DFT results

When GaAl2CrS6 in C2/c is calculated with DFT (r2SCAN), the electric field gradient V_zz at Ga is -5.15 ×10²¹ V/m², the EFG asymmetry parameter η at the Ga site is 0.04, the magnitude of C_Q(Ga) is 21.3 MHz, the highest nuclear quadrupole resonance frequency of gallium is 10.6 MHz, the electric field gradient V_zz at Al is 1.03 ×10²¹ V/m² and the EFG asymmetry parameter η at the Al site is 0.85.
When Hf2Ni2GaSb in I-42d is calculated with DFT (r2SCAN), the electric field gradient V_zz at Sb is 3.20 ×10²¹ V/m², the EFG asymmetry parameter η at the Sb site is 0.00, the magnitude of C_Q(Sb) is 42.0 MHz and the highest nuclear quadrupole resonance frequency of antimony is 12.6 MHz.
We ran DFT (r2SCAN) on Pd6La2Si in R-3m and found that its electric field gradient V_zz at La is -1.40 ×10²¹ V/m², its EFG asymmetry parameter η at the La site is 0.00, its magnitude of C_Q(La) is 6.98 MHz, its highest nuclear quadrupole resonance frequency of lanthanum is 1.50 MHz, its electric field gradient V_zz at Pd is 9.97 ×10²¹ V/m² and its EFG asymmetry parameter η at the Pd site is 0.91.
We ran r²SCAN+rVV10 on Al4MnCdSe8 in P-4 and found that its electric field gradient V_zz at Cd is 2.25 ×10²¹ V/m², its EFG asymmetry parameter η at the Cd site is 0.00, its electric field gradient V_zz at Mn is 1.82 ×10²¹ V/m², its EFG asymmetry parameter η at the Mn site is 0.00, its magnitude of C_Q(Mn) is 14.5 MHz and its highest nuclear quadrupole resonance frequency of manganese is 4.36 MHz.
We ran DFT (r2SCAN) on Cd11Ba in I4_1/amd and found that its electric field gradient V_zz at Ba is -0.61 ×10²¹ V/m², its EFG asymmetry parameter η at the Ba site is 0.00, its magnitude of C_Q(Ba) is 3.50 MHz and its highest nuclear quadrupole resonance frequency of barium is 1.75 MHz.
When Au5Pd2Mg in Pbam is calculated with DFT (r2SCAN), the electric field gradient V_zz at Mg is 0.53 ×10²¹ V/m², the EFG asymmetry parameter η at the Mg site is 0.28, the magnitude of C_Q(Mg) is 2.54 MHz, the highest nuclear quadrupole resonance frequency of magnesium is 0.750 MHz, the electric field gradient V_zz at Pd is -2.74 ×10²¹ V/m² and the EFG asymmetry parameter η at the Pd site is 0.17.
When Sr2Mg3Pd4 in Cmce is calculated with DFT (r2SCAN), the electric field gradient V_zz at Sr is 1.52 ×10²¹ V/m², the EFG asymmetry parameter η at the Sr site is 0.26, the magnitude of C_Q(Sr) is 11.2 MHz and the highest nuclear quadrupole resonance frequency of strontium is 1.86 MHz.
When Ta4Nb2Fe7 in R-3m is calculated with DFT (r2SCAN), the electric field gradient V_zz at Nb is 0.91 ×10²¹ V/m², the EFG asymmetry parameter η at the Nb site is 0.00, the magnitude of C_Q(Nb) is 7.02 MHz and the highest nuclear quadrupole resonance frequency of niobium is 1.17 MHz.
We ran DFT (r2SCAN) on Zn10Cu2Sc in Fmmm and found that its electric field gradient V_zz at Sc is -0.84 ×10²¹ V/m², its EFG asymmetry parameter η at the Sc site is 0.33, its magnitude of C_Q(Sc) is 4.46 MHz, its highest nuclear quadrupole resonance frequency of scandium is 0.946 MHz, its electric field gradient V_zz at Cu is -1.52 ×10²¹ V/m² and its EFG asymmetry parameter η at the Cu site is 0.56.
We ran r²SCAN+rVV10 on TaOBr2 in C2/m and found that its electric field gradient V_zz at Ta is -61.8 ×10²¹ V/m², its EFG asymmetry parameter η at the Ta site is 0.19, its magnitude of C_Q(Ta) is 4737 MHz, its highest nuclear quadrupole resonance frequency of tantalum is 1011 MHz, its electric field gradient V_zz at O is -1.67 ×10²¹ V/m² and its EFG asymmetry parameter η at the O site is 0.10.
We ran DFT (r2SCAN) on Sn3CoTi5 in P6_3/mcm and found that its electric field gradient V_zz at Co is -4.17 ×10²¹ V/m², its EFG asymmetry parameter η at the Co site is 0.00, its magnitude of C_Q(Co) is 42.3 MHz, its highest nuclear quadrupole resonance frequency of cobalt is 9.07 MHz, its electric field gradient V_zz at Sn is -11.9 ×10²¹ V/m² and its EFG asymmetry parameter η at the Sn site is 0.62.
When SnIn2Ca3 in Cmmm is calculated with DFT (r2SCAN), the electric field gradient V_zz at In is -0.96 ×10²¹ V/m², the EFG asymmetry parameter η at the In site is 0.73, the magnitude of C_Q(In) is 17.9 MHz, the highest nuclear quadrupole resonance frequency of indium is 2.85 MHz, the electric field gradient V_zz at Sn is 12.3 ×10²¹ V/m² and the EFG asymmetry parameter η at the Sn site is 0.10.
We ran DFT (r2SCAN) on Ti4GeN3 in P6_3/mmc and found that its electric field gradient V_zz at Ge is -20.0 ×10²¹ V/m², its EFG asymmetry parameter η at the Ge site is 0.00, its magnitude of C_Q(Ge) is 94.9 MHz and its highest nuclear quadrupole resonance frequency of germanium is 15.8 MHz.
We ran DFT (r2SCAN) on Rh4Fe3Mg in R-3m and found that its electric field gradient V_zz at Mg is 0.15 ×10²¹ V/m², its EFG asymmetry parameter η at the Mg site is 0.00, its magnitude of C_Q(Mg) is 0.700 MHz and its highest nuclear quadrupole resonance frequency of magnesium is 0.210 MHz.
When SrLa2ZrO6 in R3 is calculated with DFT (r2SCAN), the electric field gradient V_zz at Sr is 5.53 ×10²¹ V/m², the EFG asymmetry parameter η at the Sr site is 0.00, the magnitude of C_Q(Sr) is 40.8 MHz, the highest nuclear quadrupole resonance frequency of strontium is 6.80 MHz, the electric field gradient V_zz at Zr is 3.17 ×10²¹ V/m² and the EFG asymmetry parameter η at the Zr site is 0.00.
When wurtzite-stannite CdCu2SiS4 is calculated with DFT (r2SCAN), the electric field gradient V_zz at Cu is 1.44 ×10²¹ V/m², the EFG asymmetry parameter η at the Cu site is 0.66, the magnitude of C_Q(Cu) is 7.64 MHz, the highest nuclear quadrupole resonance frequency of copper is 4.08 MHz, the electric field gradient V_zz at Cd is 3.00 ×10²¹ V/m² and the EFG asymmetry parameter η at the Cd site is 0.12.